{"formula": "hydroxylated α-cristobalite SiO2(101) (single silanols, 4.9 OH/nm²)", "case": "reaction O-SiCl3* + H2O2 → O-SiCl2(OOH)* + HCl (co-reactant's ligand exchange; following O-H* + SiCl4 → O-SiCl3* + HCl; the grafted Si is bonded to one O of the surface), 1.63 nm² supercell", "xc": "transition-state theory on rev-vdW-DF2//r2SCAN+rVV10", "remark": "r2SCAN+rVV10 missed its lab check on barriers", "log10 of the barrier-crossing rate in s⁻¹ per vacant site from the gas phase at 100 °C and 1 Torr": -1.7, "log10 of the barrier-crossing rate in s⁻¹ per vacant site from the gas phase at 200 °C and 1 Torr": -1.5, "log10 of the barrier-crossing rate in s⁻¹ per vacant site from the gas phase at 300 °C and 1 Torr": -1.2, "log10 of the barrier-crossing rate in s⁻¹ per vacant site from the gas phase at 400 °C and 1 Torr": -1.1, "log10 k for the surface reaction of the adsorbed reactant (k in s⁻¹, 100 °C)": 1.5, "log10 k for the surface reaction of the adsorbed reactant (k in s⁻¹, 200 °C)": 3.4}
{"formula": "Ge(111) surface with each topmost Ge atom bonded to one H atom", "case": "etch step (*Ge)2Ge(OH)2 + H2O(g) → (*Ge)Ge(OH)3 + *GeH (H2O breaking the Ge-Ge back bond; once the site has reacted with 1 H2O), 1.25 nm² surface cell", "xc": "transition-state theory on r2SCAN+rVV10", "remark": "this method missed its lab check on barriers", "log₁₀ of the barrier-crossing rate (s⁻¹ per free site) from the gas phase at 25 °C and 1 Torr": -14.8, "log₁₀ of the barrier-crossing rate (s⁻¹ per free site) from the gas phase at 250 °C and 1 Torr": -7.6, "log₁₀ of the barrier-crossing rate (s⁻¹ per free site) from the gas phase at 600 °C and 1 Torr": -3.6, "log₁₀ of the surface reaction rate constant k (s⁻¹) from the adsorbed state at 25 °C": -11.4, "log₁₀ of the surface reaction rate constant k (s⁻¹) from the adsorbed state at 250 °C": -1.2, "log₁₀ of the surface reaction rate constant k (s⁻¹) from the adsorbed state at 600 °C": 4.3}
{"formula": "β-Si3N4(0001) (NH2: 6.0/nm², NH: 6.0/nm²)", "case": "reaction N-SiH2Cl* + N → N-SiHCl* + NH (hydrogen abstraction by a radical; following N-H* + SiH2Cl2 → N-SiH2Cl* + HCl; the grafted Si is bonded to one NH of the surface), 1.50 nm² supercell", "xc": "transition-state theory on rev-vdW-DF2//r2SCAN+rVV10", "remark": "not checked against measurements", "log10 of the barrier-crossing rate in s⁻¹ per vacant site from the gas phase at 100 °C and 1 Torr": 3.9, "log10 of the barrier-crossing rate in s⁻¹ per vacant site from the gas phase at 200 °C and 1 Torr": 4.1, "log10 of the barrier-crossing rate in s⁻¹ per vacant site from the gas phase at 300 °C and 1 Torr": 4.2, "log10 of the barrier-crossing rate in s⁻¹ per vacant site from the gas phase at 400 °C and 1 Torr": 4.4, "log10 k for the surface reaction of the adsorbed reactant (k in s⁻¹, 100 °C)": 10.0}
{"formula": "Si(110) surface with each topmost Si atom bonded to one H atom", "case": "etch step Cl2(g) → Cl (on the site's neighbour Si) + Cl (on the site's own Si), with the surface's Si-Si parted (the first reaction of Cl2 near the Si-Si back bond of (*Si)(*SiH)2SiH), 1.25 nm² surface cell", "xc": "transition-state theory on HSE06-D3(BJ)//r2SCAN+rVV10 with a ωB97M-V cluster correction", "remark": "r2SCAN+rVV10 missed its lab check on barriers; another bond may react more easily", "log₁₀ of the barrier-crossing rate (s⁻¹ per free site) from the gas phase at 25 °C and 1 Torr": -15.5, "log₁₀ of the barrier-crossing rate (s⁻¹ per free site) from the gas phase at 250 °C and 1 Torr": -7.6, "log₁₀ of the barrier-crossing rate (s⁻¹ per free site) from the gas phase at 600 °C and 1 Torr": -3.3, "log₁₀ of the surface reaction rate constant k (s⁻¹) from the adsorbed state at 25 °C": -7.8}